Simulation summary

At the r2SCAN+rVV10 level, the reaction Si3H8(g) → Si3H7* + H* (dissociative adsorption) at neighbouring atoms of two dimers in one row (bare Si and bare Si) on clean Si(001) 2×1 (slab model with a 2.36 nm² lateral cell) shows a zero-point energy correction to the activation energy from the adsorbed state of -0.03 eV, a zero-point correction to E_TS, with the separated reactants as the zero of energy of -0.03 eV and a ZPE(adsorbed state before reaction) − ZPE(separated reactants) of 0.00 eV.
At the rev-vdW-DF2 level, Co on Al(100) in pseudomorphic registry (remark: the same calculation in r2SCAN+rVV10 missed its lab check on wetting) shows a per-atom energy of added monolayer 3 with the unstrained bulk metal as zero of 0.06 eV.
According to optB88-vdW//rev-vdW-DF2, O₃ adsorbed on a (111) rhodium surface already carrying 1.9 ethylcyclopentadienyl ligands per square nanometer (slab area 1.57 × 10⁻¹⁴ cm² per cell) (remark: the same calculation in rev-vdW-DF2 missed its lab check on clean surfaces; includes a transfer of charge that depends on the cell, and is probably overstated; an adsorbed state may be short-lived; only a state on top of the layer, and a chemisorbed one may have been missed; it may split as it lands) has a ΔE_ads (negative for stable adsorption) of -0.99 eV.
At the r2SCAN on HSE06 geometries level, a N–vacancy defect pair (N_{C}–v_{C}) in 4H-carborundum (4H phase, S = 1/2 center at the C h site and C k site, net charge 0 e, local symmetry close to Cs) shows a spin population summed over all C atoms of 0.36 electrons, a spin population summed over all N atoms of -0.01 electrons and a spin population summed over all Si atoms of 0.65 electrons.
According to r2SCAN+rVV10, a 4-layer stack of InSe in AbbA BccB CaaC AbbA stacking (site letters run upward, cations lowercase and anions uppercase, external field D/ε0 measured along the upward surface normal, nuclei fixed) (remark: not checked against measurements) has a clamped-ion out-of-plane polarizability per unit area over ε_0 (derivative of the potential step with respect to the field) of 28.88 angstrom.
According to ωB97M-V/SMD//B3LYP-D4 with no outer waters, the aqueous conversion of [NbO(O2)(OH)2(H2O)2]⁻ (distorted pentagonal bipyramidal, singlet, ligand bound by 2 O) to [NbO(O2)(OH)2(H2O)]⁻ (octahedral, singlet, ligand bound by 2 O) (balanced by liquid water; ligand, in any protonation state: peroxide) (remark: not checked against measurements) has a standard ΔG at 25 °C of -6.6 kJ/mol.
According to rev-vdW-DF2, the surface reaction IrF_ad → Ir_ad + F_ad on H/Ir(211) (H precoverage 5.5 atoms nm⁻²) (slab area 1.09 × 10⁻¹⁴ cm² per cell) (remark: this method missed its lab check on clean surfaces' barriers) has an intrinsic activation energy of the surface step, from the adsorbed reactant of 1.04 eV, a reverse activation energy relative to the separately adsorbed products of 0.13 eV and a difference in gas-referenced transition-state energy between the covered and clean surfaces (covered − clean) of 0.81 eV.
According to r²SCAN, a Ga atom (neighbours O at 1.83, 1.84 and 1.91 Å; H at 1.57 Å; nearest metal Ga at 2.98 Å; 1.57 Å from the defect) at an O vacancy holding one H (charge -1; as H on metal; the missing O was bonded to 2 In and 1 Ga; nearest metals In at 1.7 Å, In at 1.8 Å, In at 2.1 Å, In at 3.0 Å and In at 3.6 Å) in amorphous mixed oxide of indium, gallium and zinc in the atomic proportions 4:1:1 (remark: not checked against measurements; a learned potential made the glass; it may ionize in a larger cell; metals trap two of the electrons, and in HSE06 such forms are almost never as stable as charge +1; without the cell's charged background, about 0.2 eV higher per unit of positive charge; with the core hole its sign may differ) has a Ga 1s XPS binding energy shift (initial-state approximation) referenced to the mean of all Ga sites in the defect-free film of -0.02 eV and a ΔE_B(Ga 1s, initial state) with respect to the same site in the defect-free cell of 0.14 eV.